Simulation summary

[PBEsol on r2SCAN geometries] interstitially incorporated Y in amorphous Cu50Ta50, largest interstitial voids as initial sites, relaxed, arithmetic mean over sites (remark: not checked against measurements; a learned potential made the glass; other atoms move most in some hops): solution energy at the easiest hop's saddle against bulk Y = 2.58 eV
[PBEsol on r2SCAN geometries] interstitially incorporated Re in amorphous Ru50Ti50, largest interstitial voids as initial sites, relaxed, arithmetic mean over sites (remark: not checked against measurements; a learned potential made the glass; other atoms move most in some hops): solution energy at the easiest hop's saddle against bulk Re = 1.93 eV